PET-OMAD-S (machine-learned potential) run on ordered Hf0.75Zr0.25C (space group Pmmm, #47) finished: ΔH_f = -0.99 eV atom⁻¹
OFR2 run on Sc3Al (space group I4/mmm, #139) finished: ΔH_f = -0.21 eV atom⁻¹
GGA-PBEsol run on KBaSF (space group P4/nmm, #129) finished: ΔH_f = -2.29 eV atom⁻¹
GGA-PBEsol run on LaNiGa (space group C2/m, #12) finished: ΔH_f = -0.54 eV atom⁻¹